DFT results

DFT (r2SCAN) predicts that Fe6Pd5Pt intermetallic in Immm has a magnetic moment of 1.75 μB/atom.
r2SCAN+rVV10 predicts that C16H12CdN6S4 in P21/c has a 1s-projected electron count per H site in the occupied bands of 0.6, a hydrogen 1s band centre (filled states only, valence band top at zero) of -6.83 eV, a 3p-projected electron count per S site in the occupied bands of 4.3 and a sulfur 3p band centre (filled states only, valence band top at zero) of -1.94 eV.